clean Ir(111), band of the bend of CH bonded to two C and Ru (mixed with the C-C stretch of CH bonded to two C and Ru; the 3rd highest in wavenumber of 5 such; 5 modes per cell) at the reacting site after the step Ru(EtCp)2 → C14H17Ru* + H* (Ru(EtCp)2 dissociates at a C-H bond of an ethyl's CH3), 1.0 nm² cell
functional: PBEsol
remark: such values missed their lab check in r2SCAN+rVV10; the product may have lower forms
harmonic freq. (intensity-weighted avg.): 1027 cm⁻¹